First-principles data

HSE06+D3 predicts that an atomically thin sheet of Se1 Si1 (Cmc2₁) (number of layers: 3) (remark: doubtful) has a cleaving energy of 0.2 J/m^2.
PBEsol+SOC gives Cu8 P8 Pr1 Y3 (I4mm) a magnetic moment of 0.1 μB/atom.
r2SCAN+D4 gives a neutral cadmium antisite on the tellurium site (next to 1 Cd and 3 Zn) in Cd2 Se3 Te1 Zn2 (Pm) (relative to the pure elements, supercell of 32 atoms) (remark: doubtful: it includes the strain energy of another functional's geometry) a defect formation enthalpy ΔHf of 3.4 eV.
HSE06 gives Mn4Ir2Rh4Pt2AlGa3 (Fmm2) a theoretical Eg of 0.0 eV.
r2SCAN gives a silicon dopant on a phosphorus site (site 4 of 5) in Al2 In4 N1 P5 (Pm) (sublattice concentration 1/10) a substitutional energy of 2.1 eV.
r2SCAN+rVV10 predicts that a germanium dopant on an oxygen site (next to 6 Ba) in Ba3 O5 Si1 (I4/mcm) (sublattice concentration 1/20) has a net μ_spin per cell of 2 μ_B and a largest on-site spin moment of 0.996 μ_B.
PBEsol+DMFT predicts that a neutral vacant iron site in Ca1 Fe1 Sn3 (I4mm) (25-atom supercell) has a largest lasting magnetic moment of any d shell in the paramagnetic regime of 1.047 μ_B and a maximum instantaneous local moment of a d shell of 1.986 μ_B.
r2SCAN gives a sheet of HfZrSeTe3 (Cm) (2 layers) an average DOS within approximately ±0.2 eV of the Fermi level of 0.127 states/eV per atom.
HISS predicts that an aluminum dopant on a germanium site in Ge1 Mn2 Ni3 (R3̄m) (sublattice concentration 1/4) has an average DOS within approximately ±0.4 eV of the Fermi level of 0.296 states/eV per atom, a spin polarization near the Fermi level of -20.49 %, a net μ_spin per cell of 40.27 μ_B and a largest on-site spin moment of 4.450 μ_B.
HSE06 predicts that Ag6 Ge1 Si1 Te8 (Pm) has a theoretical Eg of 0.0 eV.
HSE06 gives Ge1 Hf1 Ru2 (Fm3̄m) a theoretical smallest valence-to-conduction band gap at the same k-point of 0.575 eV.
r2SCAN predicts that Cr1 Fe16 Mo3 Rh4 (P4̄3m) (remark: doubtful) has a magnetic moment of 1.8 μB/atom.
r2SCAN gives a (100)-oriented surface of Al5 Co1 Cu4 (C2/m) (t_film = 15.0 Å) a WF of 4.2 eV.
MACE-MPA-0+D3(BJ) (machine-learned potential) predicts that As3 K4 P1 Si2 (Cm) has an aggregate shear-wave velocity VS of 1.894 km/s and a Debye temperature derived from elastic moduli of 209.2 K.
r2SCAN predicts that a (100)-oriented surface of Co1 Fe2 Ni2 Pd1 (C2/m) (t_film = 3.8 Å) has a WF of 4.0 eV.
r2SCAN predicts that a neutral vacant platinum site (site 1 of 4) in Ca3 La1 Pt8 (P3m1) (36-atom supercell) has an average outward relaxation of the first-neighbor shell around the defect of 0.006 Å and a maximum host-atom displacement Δr_max of 0.044 Å.
HSE06 gives the (10-10) surface of SrIrZn2 (P63/mmc) (7.4 Å film) (remark: doubtful: it includes the strain energy of another functional's geometry) a surface energy σ of 0.9 J/m^2.
r2SCAN gives In1 La1 Y2 (I4̄m2) a formation enthalpy of -0.3 eV atom⁻¹.
HSE06 predicts that N substituting for O (next to 4 Mg and 2 Ni) in MgNiO2 (Pmmm) (1 in 24) has a theoretical largest gap near EF of 2.295 eV, a theoretical occupied-unoccupied gap of 1.861 eV, a net μ_spin per cell of 1 μ_B and a largest on-site spin moment of 1.742 μ_B.
HSE06 gives a (101)-oriented surface of Ba3 Sr4 (I4/mmm) (t_film = 14.2 Å) (remark: doubtful: it includes the strain energy of another functional's geometry) a surface energy σ of 0.3 J/m^2.
r2SCAN gives Au2AsPO8 (P-4) an aggregate shear-wave velocity VS of 2.510 km/s and a Debye temperature derived from elastic moduli of 351.3 K.
r2SCAN predicts that a neutral vacant bismuth site in Bi3 Ga3 Zr10 (P6̄2m) (32-atom supercell) has an average outward relaxation of the first-neighbor shell around the defect of -0.084 Å and a maximum host-atom displacement Δr_max of 0.222 Å.
PBEsol predicts that a neutral Sn-on-Pb antisite (site 2 of 5) in Pb5SnS3Se3 (Pm) (24-atom cell, from the pure elements) has a defect formation enthalpy ΔHf of 0.2 eV.
HSE06 predicts that a (101̄0)-oriented surface of Au1 In1 Pd2 Sn2 (P3̄m1) (t_film = 4.0 Å) has a theoretical Eg of 0.0 eV.